Calculated properties

[r2SCAN+rVV10] polar Pca2₁ ZrO₂ containing Ca on 3.12% of cation sites together with compensating O-site vacancies on 1.56% of O sites, (001) film, 0% biaxial strain, Zr₃₁CaO₆₃ SQS cell, homogeneous polarization switching with polar and spacer layers interchanged: volume per cation site (TS) = 34.12 Å3, calculated band gap (at the transition state) = 4.19 eV
[r2SCAN+rVV10] rs-AlN with 50 cation% Y, cell and ions relaxed to zero stress, single Al₂₄Y₂₄N₄₈ SQS cell: volume per cation = 24.56 Å3
[r2SCAN+rVV10] AlN with dual cation substitution by Be (16.7%) and Hf (16.7%) in the layered-hexagonal (h-BN-type) phase, layers held planar, cell and ions relaxed to zero stress, single Al₃₂Be₈Hf₈N₄₈ SQS cell: volume per cation = 20.44 Å3, lattice parameter ratio c/a = 1.306
[r2SCAN+rVV10] layered hexagonal (held flat) AlN with Li on 4.17% of the cation sites and Ti on 8.33% of the cation sites, stress-free, one quasi-random Al42Ti4Li2N48 cell: volume per cation = 19.69 Å3, lattice parameter ratio c/a = 1.250
[r2SCAN+rVV10] polar Pca2₁ ZrO₂ containing Mg on 3.12% of cation sites together with compensating O-site vacancies on 1.56% of O sites, uniform switching through the tetragonal structure, (001) film, ε_biax = 0%, one quasirandom Zr₃₁MgO₆₃ cell: volume per cation site (TS) = 33.90 Å3, calculated band gap (at the transition state) = 4.36 eV
[r2SCAN+rVV10] Mg-doped Pbcn HfO₂ (3.12 cat.% Mg) with compensating O vacancies on 1.56% of O sites, coherent with the (111) plane of the polar phase at +3% biaxial strain, in its own most stable orientation, one SQS supercell (Hf₃₁MgO₆₃): volume per cation = 36.08 Å3, mean biaxial stress (tension positive) = 3.0 GPa
[r2SCAN+rVV10] polar orthorhombic (Pca21) ZrO2 with Sr on 3.12% of the cation sites and compensating vacancies on 1.56% of the O sites, clamped to the polar phase's (001) plane at +3% biaxial strain, in its own lowest orientation, one quasi-random Zr31SrO63 cell: volume per cation = 35.33 Å3, mean biaxial stress (tension positive) = 7.9 GPa
[r2SCAN+rVV10] Ti-doped polar orthorhombic Hf₀.₅Zr₀.₅O₂ (Pca2₁) with Ti on 6.25% of cation sites, (001) film, 0% biaxial strain, Hf₁₅Zr₁₅Ti₂O₆₄ SQS cell, homogeneous polarization switching with polar and spacer layers interchanged: volume per cation site (TS) = 33.31 Å3, calculated band gap (at the transition state) = 3.61 eV
[r2SCAN+rVV10] tetragonal (P42/nmc) ZrO₂:Sc with Sc at a cation-site fraction of 6.25% and compensating V_O at an O-site fraction of 1.56%, coherent with the (111) plane of the polar phase at +2% biaxial strain, in its own most stable orientation, one SQS supercell (Zr₃₀Sc₂O₆₃) (remark: the tetragonal cell is distorted, and is tetragonal only on average): volume per cation = 34.16 Å3, mean biaxial stress (tension positive) = 2.8 GPa
[r2SCAN+rVV10] polar Pca2₁ Hf₀.₅Zr₀.₅O₂ containing Er on 12.5% of cation sites together with compensating O-site vacancies on 3.12% of O sites, fully relaxed, one Hf₁₄Zr₁₄Er₄O₆₂ SQS, uniform shift-across (SA) switching path through Pbcm, O passing through the cation planes (remark: 4f levels left out): volume per cation site (TS) = 33.65 Å3, calculated band gap (at the transition state) = 3.70 eV
[r2SCAN+rVV10] wurtzite AlN with La on 25% of the cation sites, with the dopants filling whole columns along c, stress-free, Al36La12N48 cell: volume per cation = 24.97 Å3, lattice parameter ratio c/a = 1.594, u_avg (wurtzite internal parameter) = 0.3845
[r2SCAN+rVV10] Sc-doped wurtzite GaN with Sc on 41.7% of cation sites, film orientation (0001), biaxial strain +2%, one Ga₂₈Sc₂₀N₄₈ SQS, switching path: uniform, via layered hexagonal: volume per cation site (TS) = 23.27 Å3, ratio of lattice constants c/a at the transition state = 1.368, calculated band gap (at the transition state) = 2.10 eV
[r2SCAN+rVV10] non-polar Pbcn phase of Hf₀.₅Zr₀.₅O₂ with 6.25% of the cations replaced by Ga and 6.25% by Ta, cell and ions relaxed to zero stress, single Hf₁₄Zr₁₄Ga₂Ta₂O₆₄ SQS cell: volume per cation = 35.92 Å3
[r2SCAN+rVV10] Hf₀.₅Zr₀.₅O₂:Mg (6.25 cat%) in the monoclinic P21/c phase with compensating V_O on 3.12% of sites, coherent with the (111) plane of the polar phase at 0% biaxial strain, in its own most stable orientation, one SQS supercell (Hf₁₅Zr₁₅Mg₂O₆₂) (remark: the monoclinic phase is strongly distorted): volume per cation = 34.70 Å3, mean biaxial stress (tension positive) = 3.6 GPa
[r2SCAN+rVV10] Ce-substituted HfO₂ with the tetragonal P42/nmc structure and an Ce cation fraction of 18.8%, cell and ions relaxed to zero stress, single Hf₂₆Ce₆O₆₄ SQS cell (remark: the tetragonal cell is distorted, and is tetragonal only on average): volume per cation = 34.48 Å3
[r2SCAN+rVV10] Ce-doped polar orthorhombic Hf₀.₅Zr₀.₅O₂ (Pca2₁) with Ce on 6.25% of cation sites, uniform switching through the tetragonal structure, (111) film, ε_biax = -2%, one quasirandom Hf₁₅Zr₁₅Ce₂O₆₄ cell: volume per cation site (TS) = 33.59 Å3, calculated band gap (at the transition state) = 2.69 eV